Simulation summary

normal-density SiO2 continuous random network generated by bond switching, one CH4 molecule, single-cell bottleneck in a ring containing 7 silicon and 7 oxygen atoms, center-to-nearest-atom distance 2.23 Å in the pristine glass, closest approach 1.95 Å between H and O; r2SCAN+rVV10 (remark: the glass is a bond-switching model); length of the hop over the barrier: 3.8 Å; largest net move of an atom of the glass in the hop over the barrier: 0.4 Å; barrier of that single hop from its shallower side (at coarser settings): 0.79 eV; barrier of that single hop from its deeper side (at coarser settings): 0.81 eV